Simulation summary

PBE gives the (10-10) surface plane of hexagonal tungsten carbide [P63/mmc] (10.1 Å film) a mean nearest-neighbor separation of 2.165 Å, a height difference between the highest and lowest nuclei in the film of 8.812 Å and a minimum nearest-neighbour distance of 2.112 Å.